Calculations on an O atom (bonded to 2 In and 1 Zn; 3.22 Å from the defect) at an O vacancy holding one H (charge +1; as H on metal; the missing O was bonded to 2 In and 1 Ga; nearest metals Ga at 1.8 Å, In at 2.2 Å, In at 3.0 Å, Ga at 3.7 Å and Ga at 3.7 Å) in amorphous InGaZnO4 with r²SCAN (remark: such values missed their lab check; a learned potential made the glass) yield a ¹⁷O quadrupole coupling C_Q (eQV_zz/h) of 4.94 MHz and an asymmetry parameter of the nuclear quadrupole interaction of 0.30.